Calculated properties

Task: estimate the HSE result for a (11-20)-oriented slab of zirconium indium nitride Zr₂InN (approximately 10 Å thick, indexed in the ordered unit cell, with Ga on the outermost In sites).
Answer: calculated bandgap energy 0.00 eV

Q: What does rMS-RPBEl give for a neutral Sc vacancy in ScPd5In2 (space group I4/mmm) (32-atom cell)?
A: The N(E) within ~0.4 eV of E_F is 0.419 states/eV per atom.